Computed values

At the HSE06 level, N on O's site in amorphous InGaZnO4 (at an O site originally bonded to Ga at 1.93 Å, Zn at 1.95 Å, Ga at 1.97 Å, Fermi level at the conduction band minimum, against ½N2 and ½O2) (remark: a learned potential made the glass; not checked against measurements, and a related check on crystals missed; one site in one model; includes a lasting rearrangement of the glass) shows a ΔE_f (charge +1) of 5.37 eV.

At the ωB97X-D3(BJ) level, gas-phase silyl group transfer between RhCl(CO)2 and Si2Cl6 producing Rh(SiCl3)(CO)2 and SiCl4 shows a d(Rh-Cl) for the reacting bond of reactant 1 of 2.24 angstrom, a Mayer bond order (MBO) of the reactive Rh–Cl bond in the first reactant of 0.84, a Hirshfeld charge of Rh in the first reactant of 0.27 e, a Si-Si bond length (reacting bond, second reactant) of 2.31 angstrom, a Mayer bond order (MBO) of the second reactant's reacting Si–Si bond of 0.90 and a Hirshfeld charge of the reacting Si atom in the second reactant of 0.24 e.